First-principles data

r2SCAN+rVV10 run on Cs2TeBr6 (111) (Fm-3m) with a Pd2Si (0001) (P-62m) overlayer finished: shortest distance across = 2.68 Å, interface dipole = 0.53 eV
r2SCAN run on substitutional Te on Ge or Si sites at the Ge/Si(001) interface, 2D concentration of 1.69×10¹⁴ atoms per cm² finished: segregation energy (from the interior of Si) = 0.01 eV, segregation energy (from the interior of Ge) = -0.12 eV, partition energy (inside Ge less inside Si) = 0.13 eV
r2SCAN+rVV10 with HSE06 band edges run on Fm-3m Th(111) on Pn-3m Cu2O(111) (remark: this method failed a lab check: a barrier's change between two metals on one substrate) finished: electron barrier = 0.61 eV, hole barrier = 1.34 eV
r2SCAN+rVV10 run on monolayer PdSe2 stacked on monolayer ZrS2 finished: binding energy = 14.11 meV/Å², spacing = 3.212 Å, interface dipole = -0.146 eV
a dielectric-dependent hybrid+SOC run on β-(Al0.25Ga0.75)2O3/β-Al0.5In0.25Ga1.25O3 heterojunction, coherently strained to (010)-oriented β-Ga2O3 (remark: this method failed a lab check: barrier for holes) finished: hole barrier from the first layer into the second = -0.034 eV
r2SCAN+rVV10 with HSE06 band edges run on P-3m1 PtTe2(0001) on Fm-3m CdO(100) (remark: this method failed a lab check: a barrier's change between two metals on one substrate) finished: electron barrier = -0.22 eV, hole barrier = 1.10 eV
r2SCAN with HSE06 band edges run on ZrO2–Nb3Ta interface (remark: a learned potential made the glass; doubtful) finished: hole barrier = 3.982 eV
r2SCAN run on Cl interstitial at the interface between TiC(111) and 4H-SiC(0001), 2D concentration of 3.05×10¹⁴ atoms per cm² (remark: a lone dopant may differ; an idealized interface; this method failed its lab check on Si and Ge) finished: energy relative to the main interface site (as an interstitial, in the interior of 4H-SiC) = 5.99 eV, energy relative to the main interface site (as an interstitial, in the interface) = 0.00 eV, energy relative to the main interface site (as an interstitial, in the interior of TiC) = 0.65 eV
r2SCAN run on amorphous Si0.6Mg0.4O0.97N0.42 on GaN (remark: a learned potential made the glass) finished: insulator density = 2.635 g/cm³, insulator's optical permittivity = 2.796
r2SCAN run on HfSiO4–PbPt interface (remark: a learned potential made the glass) finished: work function of the parted electrode = 3.853 eV, unrelaxed work of separation = 0.332 J/m²
r2SCAN+rVV10 run on monolayer PtS2 on WSi2(110) (remark: the sheet didn't stay whole) finished: unrelaxed work of separation = 1.999 J/m², spacing = 2.329 Å, work function of the contact = 4.316 eV, change of vacuum level on adding the sheet = 1.255 eV
r2SCAN run on HfSiO4–crystalline Ti3HfN4 interface, with 2 interfacial O atoms per nm² (remark: a learned potential made the glass; this method failed its lab check) finished: effective work function = 5.007 eV
r2SCAN+rVV10 run on 6H SiC (10-10) with a MgO (100) (Fm-3m) overlayer finished: work of separation = 1.33 J/m², shortest distance across = 1.67 Å, interface dipole = -1.33 eV
r2SCAN+rVV10 run on LaGaO3 (001) (Pnma) with a PtSi (101) (Pnma) overlayer finished: shortest distance across = 1.70 Å, interface dipole = 0.65 eV
r2SCAN with HSE06 band edges run on SiO2–HfTl interface (remark: a learned potential made the glass; doubtful) finished: hole barrier = 5.228 eV
r2SCAN run on crystalline Hf3ZrN4 on amorphous Al2O3 with 2 O/nm² between them (remark: a learned potential made the glass) finished: work function of the parted electrode = 4.598 eV, unrelaxed work of separation = 3.766 J/m²